Computed values

crystal, symmetry, system, functional, result
PdNiGe, P4/nmm, "Mn substituting for Ni, 1 in 8", DFT (PBEsol), energy of substitution 1.1 eV
Pt2CuAl, I4/mmm, "(100) surface, 9.9 Å film", r2SCAN meta-GGA, mean nearest-neighbor separation 2.600 Å; slab thickness between the outermost nuclei 8.111 Å; minimum distance between any two atoms 2.568 Å